PBEsol predicts that a nanosheet of ordered Sn0.5Si0.5SSe (+1.5% in-plane biaxial strain) (remark: doubtful) has an electron affinity (EA) of 5.96 eV.
rev-vdW-DF2 predicts that a nanosheet of SiP (silicon monophosphide) (cell parameters taken from GeP) has an electron affinity (EA) of 4.25 eV.
LAK gives a nanosheet of ordered W0.5Mo0.5Te2 an electron affinity (EA) of 3.42 eV.
BLYP gives a nanosheet of In5GaSe6 (+3% in-plane biaxial strain) an electron affinity (EA) of 4.34 eV.
HSE06+D3(BJ) predicts that a nanosheet of ordered Hf0.75Ti0.25S2 has an electron affinity (EA) of 5.30 eV.
PBEsol gives a nanosheet of PbO (plumbous oxide) an electron affinity (EA) of 2.08 eV.
PBE gives a nanosheet of Bi2S3 (bismuth sulphide) (uniaxial Δa/a0 = +3%, with a the shortest lattice vector) an electron affinity (EA) of 5.51 eV.
PBEsol gives a nanosheet of AgCrP2Se6 (+3.6% in-plane uniaxial strain perpendicular to the shortest lattice vector) an electron affinity (EA) of 4.55 eV.
HSE06@PBE gives a sheet of GeAsSe (-1% uniaxial strain in its plane, at right angles to a shortest lattice vector) an electron affinity (EA) of 3.61 eV.
HSE06 predicts that a sheet of InGe2SbS5 (remark: doubtful) has an electron affinity (EA) of 4.50 eV.
PBE gives a nanosheet of WTe2 (tungsten(IV) telluride) an electron affinity (EA) of 3.62 eV.
r²SCAN predicts that a nanosheet of MoSeTe (+3% in-plane biaxial strain) (remark: doubtful) has an electron affinity (EA) of 4.61 eV.
rev-vdW-DF2 predicts that a nanosheet of ordered GaTe0.5Se0.5 (remark: doubtful) has an electron affinity (EA) of 4.48 eV.
PW91 predicts that a nanosheet of ordered Sn0.5Ge0.5S0.5Se0.5 (+4% in-plane biaxial strain) (remark: doubtful) has an electron affinity (EA) of 3.94 eV.
PBEsol+SOC predicts that a nanosheet of ZrTi2SnS8 (+2% in-plane biaxial strain) has an electron affinity (EA) of 5.86 eV.
HSE06 predicts that a sheet of In3GaTe2Se2 (+1% uniaxial strain in its plane, at right angles to a shortest lattice vector) (remark: doubtful) has an electron affinity (EA) of 4.02 eV.